First-principles data

Compound & Symmetry & Case & Theory & Remark & top zone-centre optical mode [1/cm] \\
\hline
Rb$_4$RuO$_4$ & #12 & +1.12% [100]/[010] shear strain & PBEsol & without LO-TO splitting & 687 \\